We ran r2SCAN meta-GGA on Ti4RuZn3 (space group P4/mmm) and found that its magnetic moment per atom is 0.00 μ_B/atom.
We ran r2SCAN+U on Li2VO8P2 (space group P2_1/c, #14) and found that its magnetic moment per atom is 0.00 μ_B/atom.
When V2PuBaO8 (space group C2/m, #12) is calculated with r2SCAN+U, the magnetic moment per atom is 0.33 μ_B/atom.
We ran r2SCAN+U on Ni2CaO4 (space group C2/c, #15) and found that its magnetic moment per atom is 0.00 μ_B/atom.
We ran r2SCAN meta-GGA on EuLaH5 (space group I4_1md, #109) and found that its magnetic moment per atom is 0.99 μ_B/atom.
When InPt4Rh4 (space group I4/mmm, #139) is calculated with r2SCAN meta-GGA, the magnetic moment per atom is 0.10 μ_B/atom.
We ran r2SCAN+U on CeFeW3O12 (space group P-1) and found that its magnetic moment per atom is 0.06 μ_B/atom.
We ran r2SCAN meta-GGA on In2NiY6 (space group P-62m, #189) and found that its magnetic moment per atom is 0.35 μ_B/atom.